In2O3 in the Ia-3 structure with 1.56% substitution of In by Si (4.8×10²⁰ cm⁻³), periodic array of neutral dopants, site beside 6 O, at the undoped r2SCAN lattice, site symmetry -3, no spin-orbit coupling
functional: LAK on r2SCAN geometries
remark: the same calculation in HSE06 missed its lab check; another form is close in energy, and other methods may prefer it
absorption-edge blueshift of the pristine host in the rigid-band approximation (RBA) at equivalent electron doping: 0.821 eV
optical effective mass of the undoped host in the rigid-band approximation at the same electron concentration: 0.335 m0
unscreened plasma energy of the undoped host in the rigid-band approximation at the same electron concentration: 1.40 eV